We ran HSE06 on a (001) slab of CHf2Zn (space group Cmcm) (slab thickness = 8.9 Å) and found that its work function is 4.0 eV.

When Ni2P3Ti4 (space group Amm2) is calculated with HSE06, the D(E) averaged from about 0.2 eV below to about 0.2 eV above E_F is 0.360 states/eV per atom.

We ran HISS on a (110) film of BaPdTe (roughly 11 angstroms thick, using the ordered phase's crystallographic axes, outermost barium atoms replaced by strontium) and found that its conduction band minimum below the vacuum level is 2.9 eV.

We ran vdW-DF2 on Cl6CsInMn (space group P312) and found that its highest spin moment of any atom is 4.424 μB.

We ran r2SCAN on a neutral In antisite on the Rb site in In4Rb (space group I4/mmm) (25-atom host supercell) and found that its D(E) averaged from about 0.4 eV below to about 0.4 eV above E_F is 0.351 states/eV per atom.

We ran r2SCAN on neutral H at an interstitial site in BaO5SiZr (space group C2/c) (pure-element reservoirs, 32-atom supercell) and found that its energy of formation is 2.5 eV.

We ran r2SCAN on La substituting for Np in NpNi2 (space group C2/m) (1 in 12) and found that its D(E) averaged from about 0.4 eV below to about 0.4 eV above E_F is 0.866 states/eV per atom, its spin polarization P close to the Fermi level is 1.62 %, its net spin magnetisation per cell is 3.61 μB and its highest spin moment of any atom is 3.613 μB.

When neutral H at an interstitial site in N8TiZr7 (space group P4/mmm) (32-atom host supercell) is calculated with PBEsol, the D(E) averaged from about 0.4 eV below to about 0.4 eV above E_F is 0.326 states/eV per atom.

When Cd2Hg3Te5 (space group Imm2) is calculated with r2SCAN, the enthalpy of formation is -0.3 eV/atom.

We ran r2SCAN on a (110) slab of Al3PtTaTi (space group Amm2) (slab thickness = 8.2 Å) and found that its surface energy per unit area is 2.2 J/m².

We ran PBEsol on a (010) slab of HgI2Pb2S2 (space group C2/m) (slab thickness = 8.9 Å) and found that its calculated E_g^dir is 2.107 eV.

When the (110) surface of Ti5Pd3 (space group P4/mmm) (10.2 Å film) is calculated with r2SCAN, the work function is 4.1 eV.